First-principles data

DFT (r2SCAN) gives a neutral vacant O site in aluminum tantalate (AlTaO$_4$) (I4$_1$md, No. 109) (O-rich growth conditions) a formation energy of 6.93 eV.

r2SCAN+rVV10 predicts that lead(II) oxide (PbO) (Pmn2$_1$, No. 31) has a bulk modulus of 27 GPa. Experimentally, PbO (phase not stated) has a bulk modulus of 23.1 GPa.

DFT (r2SCAN) gives sulfur dissolved at low concentration in Zr$_2$AlC MAX phase a heat of solution of S on C's site of -2.71 eV, a heat of solution of S on C's site at saturation of 1.07 eV and a change of volume by one atom of S on C's site of 7.4 Å³.

DD-r2SCANH with spin-orbit coupling predicts that Ta$_3$TeI$_3$Br$_4$ (P3m1, No. 156) has an excess of the least direct gap over the band gap by DD-r2SCANH of 0.02 eV.

DFT (r2SCAN) predicts that the He interstitial in Rh$_2$SnAs (P2$_1$/c, No. 14) has a binding energy of one added He atom of -2.47 eV, a volume that one added He atom takes up of 6.5 Å³ and a change of the cell's net moment with one He atom added of 0.00 μB.

DFT (r2SCAN) gives MnCoAl$_5$ (Cmcm, No. 63) a net magnetic moment of 0.00 μB/atom.

DFT (r2SCAN) gives La8TiIr24Ga15 (Cmm2) a shear modulus of 89 GPa and a Young's modulus of 229 GPa.

r2SCAN+rVV10 predicts that the (10$\bar{1}$7) surface plane of KLuO$_2$ (R$\bar{3}$m, No. 166) has a surface energy of 0.96 J/m2.

DFT (r2SCAN) gives BaPd$_5$Sb$_2$ (Immm, No. 71) a formation energy of -0.58 eV/atom.

DFT (r2SCAN) predicts that LiPdAu2O4 (P42/mmc) has a calculated band gap of 0.00 eV.

DFT (r2SCAN) gives orthorhombic zinc silicon nitride (Pna2$_1$, No. 33) an electronic permittivity by r2SCAN of 4.79.

DFT (r2SCAN) gives Th (Fm-3m) a shear modulus of 41 GPa and a Young's modulus of 99 GPa. As measured, Th (Fm-3m) has a shear modulus of 27.9 GPa (fcc) and a Young's modulus of 75.8 GPa.